Computed values

Compound & Symmetry & Functional & Mean density of states in a window of roughly ±0.2 eV centred on E$_F$ [states/eV per atom] \\
\hline
rhombohedral Hg$_4$ZnSe$_5$ (mercury zinc selenide) & R-3m & DFT (PBEsol) & 0.414 \\